Calculated properties

Calculations on AgAl2O3I (Cm) with PBEsol yield a calculated band gap of 0.00 eV.
Calculations on RbInO2 (R-3m) with r2SCAN yield a calculated band gap of 2.74 eV.